{"compound": "Ag2ZnSiO4", "space_group": "Pc, monoclinic", "system": "holes", "method": "r²SCAN + SOC", "remark": "The undoped crystal's own electrons and holes change the coefficient by 10 μV/K or more up to 10¹⁹ per cm³ at 900 K, and the second set's often at heavier doping and lower temperature too. Those values, of which some even have their sign reversed, hang on the gap, and on giving electrons and holes the same relaxation time. r2SCAN usually makes a gap too narrow. HSE06 gives these bands a gap of 2.18 eV; The holes are so heavy that they may hop rather than move in bands, which the calculation assumes", "Seebeck coefficient at 300 K (doping 1e+18 per cm³) [μV/K]": 759, "Seebeck coefficient at 300 K (doping 1e+19 per cm³) [μV/K]": 561, "Seebeck coefficient at 300 K (doping 1e+20 per cm³) [μV/K]": 364, "Seebeck coefficient at 300 K (doping 1e+21 per cm³) [μV/K]": 176}
{"compound": "SrB2C2", "space_group": "I4/mcm, tetragonal", "system": "holes", "method": "r²SCAN + SOC", "remark": "The undoped crystal's own electrons and holes change the coefficient by 10 μV/K or more up to 10¹⁸ per cm³ at 600 K and up to 10¹⁹ at 900 K, and the second set's often at heavier doping and lower temperature too. Those values hang on the gap, and on giving electrons and holes the same relaxation time. r2SCAN usually makes a gap too narrow. HSE06 gives these bands a gap of 0.85 eV", "Seebeck coefficient at 300 K (doping 1e+18 per cm³) [μV/K]": 562, "Seebeck coefficient at 300 K (doping 1e+19 per cm³) [μV/K]": 365, "Seebeck coefficient at 300 K (doping 1e+20 per cm³) [μV/K]": 182, "Seebeck coefficient at 300 K (doping 1e+21 per cm³) [μV/K]": 79}
{"compound": "Cd4ZnSe5", "space_group": "R3m, rhombohedral", "system": "electrons", "method": "HSE06 + SOC", "Seebeck coefficient at 300 K (doping 1e+18 per cm³) [μV/K]": -223, "Seebeck coefficient at 300 K (doping 1e+19 per cm³) [μV/K]": -76}
{"compound": "Cs2PaF7", "space_group": "C2/c", "system": "holes", "method": "HSE06 + SOC", "remark": "The holes are so heavy that they may hop rather than move in bands, which the calculation assumes", "Seebeck coefficient at 300 K (doping 1e+18 per cm³) [μV/K]": 746, "Seebeck coefficient at 300 K (doping 1e+19 per cm³) [μV/K]": 548, "Seebeck coefficient at 300 K (doping 1e+20 per cm³) [μV/K]": 349, "Seebeck coefficient at 300 K (doping 1e+21 per cm³) [μV/K]": 148}
{"compound": "BaSiO3", "space_group": "P212121", "system": "holes", "method": "r²SCAN + SOC", "remark": "The holes are so heavy that they may hop rather than move in bands, which the calculation assumes", "Seebeck coefficient at 300 K (doping 1e+18 per cm³) [μV/K]": 761, "Seebeck coefficient at 300 K (doping 1e+19 per cm³) [μV/K]": 563, "Seebeck coefficient at 300 K (doping 1e+20 per cm³) [μV/K]": 366, "Seebeck coefficient at 300 K (doping 1e+21 per cm³) [μV/K]": 178}
{"compound": "In4AsP3", "space_group": "P-43m, cubic", "system": "electrons", "method": "r²SCAN + SOC", "Seebeck coefficient at 300 K (doping 1e+18 per cm³) [μV/K]": -157, "Seebeck coefficient at 300 K (doping 1e+19 per cm³) [μV/K]": -49}
{"compound": "Ca3MgSe4", "space_group": "P4/mmm, tetragonal", "system": "electrons", "method": "r²SCAN + SOC", "Seebeck coefficient at 300 K (doping 1e+18 per cm³) [μV/K]": -448, "Seebeck coefficient at 300 K (doping 1e+19 per cm³) [μV/K]": -252, "Seebeck coefficient at 300 K (doping 1e+20 per cm³) [μV/K]": -79, "Seebeck coefficient at 300 K (doping 1e+21 per cm³) [μV/K]": -27}
{"compound": "clinopyroxene zinc metasilicate", "space_group": "C2/c, monoclinic", "system": "holes", "method": "r²SCAN + SOC", "Seebeck coefficient at 300 K (doping 1e+18 per cm³) [μV/K]": 697, "Seebeck coefficient at 300 K (doping 1e+19 per cm³) [μV/K]": 499, "Seebeck coefficient at 300 K (doping 1e+20 per cm³) [μV/K]": 308, "Seebeck coefficient at 300 K (doping 1e+21 per cm³) [μV/K]": 151}
{"compound": "Bi6WO12", "space_group": "R-3, rhombohedral", "system": "holes", "method": "HSE06 + SOC", "Seebeck coefficient at 300 K (doping 1e+18 per cm³) [μV/K]": 536, "Seebeck coefficient at 300 K (doping 1e+19 per cm³) [μV/K]": 340, "Seebeck coefficient at 300 K (doping 1e+20 per cm³) [μV/K]": 167, "Seebeck coefficient at 300 K (doping 1e+21 per cm³) [μV/K]": 66}
{"compound": "CsSmO2", "space_group": "P63/mmc", "system": "holes", "method": "r²SCAN + SOC", "Seebeck coefficient at 300 K (doping 1e+18 per cm³) [μV/K]": 721, "Seebeck coefficient at 300 K (doping 1e+19 per cm³) [μV/K]": 523, "Seebeck coefficient at 300 K (doping 1e+20 per cm³) [μV/K]": 334, "Seebeck coefficient at 300 K (doping 1e+21 per cm³) [μV/K]": 172}
{"compound": "GaAlS3", "space_group": "Cc, monoclinic", "system": "electrons", "method": "HSE06 + SOC", "Seebeck coefficient at 300 K (doping 1e+18 per cm³) [μV/K]": -360, "Seebeck coefficient at 300 K (doping 1e+19 per cm³) [μV/K]": -176, "Seebeck coefficient at 300 K (doping 1e+20 per cm³) [μV/K]": -86, "Seebeck coefficient at 300 K (doping 1e+21 per cm³) [μV/K]": -73}
{"compound": "Li3IrH6", "space_group": "Pnma", "system": "electrons", "method": "r²SCAN + SOC", "Seebeck coefficient at 300 K (doping 1e+18 per cm³) [μV/K]": -478, "Seebeck coefficient at 300 K (doping 1e+19 per cm³) [μV/K]": -283, "Seebeck coefficient at 300 K (doping 1e+20 per cm³) [μV/K]": -110, "Seebeck coefficient at 300 K (doping 1e+21 per cm³) [μV/K]": -28}
{"compound": "cubic hafnium tungstate", "system": "holes", "method": "HSE06 + SOC", "remark": "The holes are so heavy that they may hop rather than move in bands, which the calculation assumes", "Seebeck coefficient at 300 K (doping 1e+18 per cm³) [μV/K]": 757, "Seebeck coefficient at 300 K (doping 1e+19 per cm³) [μV/K]": 558, "Seebeck coefficient at 300 K (doping 1e+20 per cm³) [μV/K]": 360, "Seebeck coefficient at 300 K (doping 1e+21 per cm³) [μV/K]": 166}
{"compound": "Rb2Zn3S4", "space_group": "Ibam, orthorhombic", "system": "electrons", "method": "r²SCAN + SOC", "Seebeck coefficient at 300 K (doping 1e+18 per cm³) [μV/K]": -327, "Seebeck coefficient at 300 K (doping 1e+19 per cm³) [μV/K]": -147, "Seebeck coefficient at 300 K (doping 1e+20 per cm³) [μV/K]": -39}
{"compound": "perovskite holmium scandium oxide", "system": "holes", "method": "HSE06", "Seebeck coefficient at 300 K (doping 1e+18 per cm³) [μV/K]": 576, "Seebeck coefficient at 300 K (doping 1e+19 per cm³) [μV/K]": 380, "Seebeck coefficient at 300 K (doping 1e+20 per cm³) [μV/K]": 196, "Seebeck coefficient at 300 K (doping 1e+21 per cm³) [μV/K]": 79}
{"compound": "Sr2LaTaN4", "space_group": "Pmn21", "system": "electrons", "method": "r²SCAN + SOC", "Seebeck coefficient at 300 K (doping 1e+18 per cm³) [μV/K]": -523, "Seebeck coefficient at 300 K (doping 1e+19 per cm³) [μV/K]": -328, "Seebeck coefficient at 300 K (doping 1e+20 per cm³) [μV/K]": -152, "Seebeck coefficient at 300 K (doping 1e+21 per cm³) [μV/K]": -41}